When the gas-phase reaction MoF(OH)4 → Mo(OH)4 + F is calculated with PBE0-D3(BJ), the reactant Mo-F distance to the leaving group is 1.947 Å, the total Mayer-Wiberg bond order to the leaving ligand is 0.54, the relaxed bond stiffness (inverse compliance) of the bond being cleaved is 273 N/m, the q_Bader(leaving ligand) in the reactant is -0.73 e and the vertical electronic dissociation energy (unrelaxed fragments) is 508 kJ mol⁻¹.